Computed values

Crystal, Space group, Functional, Result
TaHfC₂, P4/mmm, DFT-LDA, single-crystal elastic constant C13 118.3 GPa; single-crystal elastic constant C33 721.3 GPa; single-crystal elastic constant C44 197.1 GPa; polycrystalline Poisson's ratio ν (Hill average) 0.205; longitudinal wave velocity of the polycrystalline aggregate 6.638 km s⁻¹; shear sound speed (polycrystalline) 4.042 km s⁻¹
PdAuSnSb, P3m1, r2SCAN meta-GGA, single-crystal elastic constant C13 69.59 GPa; single-crystal elastic constant C33 175.9 GPa; single-crystal elastic constant C44 30.59 GPa; isotropically averaged Drude plasma energy 6.444 eV; basal-plane Drude plasma energy ħω_p 6.859 eV; free-carrier plasma energy in the c direction 5.520 eV
TiWC, P3m1, r2SCAN meta-GGA, single-crystal elastic constant C13 131.1 GPa; single-crystal elastic constant C33 498.9 GPa; single-crystal elastic constant C44 111.7 GPa; isotropically averaged Drude plasma energy 1.561 eV; basal-plane Drude plasma energy ħω_p 1.498 eV; free-carrier plasma energy in the c direction 1.680 eV
HfSiO4, I41/amd, DFT (PBEsol), single-crystal elastic constant C13 152.9 GPa; single-crystal elastic constant C33 491.8 GPa; single-crystal elastic constant C44 112.2 GPa; polycrystalline Poisson's ratio ν (Hill average) 0.296; longitudinal wave velocity of the polycrystalline aggregate 7.394 km s⁻¹; shear sound speed (polycrystalline) 3.982 km s⁻¹